DFT results

When the (111) surface of HfSi2 [Cmmm] is calculated with r2SCAN, the workfunction is 4.1 eV. Measurements on HfSi2 (Cmcm) find a work function of 4.51 eV (298 K).